Calculated properties

compound; symmetry; system; method; remark; base-10 logarithm of the solid solubility of hydrogen at 100 °C in atoms per matrix atom; base-10 logarithm of the solid solubility of hydrogen at 400 °C in atoms per matrix atom; base-10 logarithm of the solid solubility of hydrogen at 800 °C in atoms per matrix atom
TaSi2; P6222; point defect H_i, at 1 bar H2, assuming no compound formation; PBEsol on rescaled r2SCAN geometries; not checked against measurements; -14.6; -9.7; -7.5